Computed values

- amorphous Ga50Ge30W20 oxide: r²SCAN+rVV10 (remark: a learned potential made the glass) Cahill-Pohl lower limit to the thermal conductivity at 300 K 0.74 W m-1 K-1, high-temperature limit of the Cahill-Pohl minimum thermal conductivity 0.80 W m-1 K-1, longitudinal sound speed c_L 4.01 km s⁻¹, transverse elastic wave velocity 2.23 km s⁻¹